Compound, Space group, Functional, Density of electronic states g(E) within roughly 0.2 eV on either side of the Fermi level [states/eV per atom], Elastic constant C11 [GPa], Elastic constant C12 [GPa], Elastic constant C13 [GPa], Elastic constant C33 [GPa], Elastic constant C44 [GPa]
TaCo2Sb2, P-3m1, DFT-PBEsol, 0.700, 203.0, 72.20, 16.23, 36.17, -9.15